Calculated properties

According to HISS+SOC, Ba2ZnCd3O6 (space group C2) (remark: doubtful: it includes the strain energy of another functional's geometry) has a ΔE_mix vs. Immm BaZn2O3 and Immm BaCd2O3 of 15.78 meV atom⁻¹.
According to WC, Ba2Zn3CdO6 (space group C2) has a ΔE_mix vs. Immm BaZn2O3 and Immm BaCd2O3 of 17.98 meV atom⁻¹.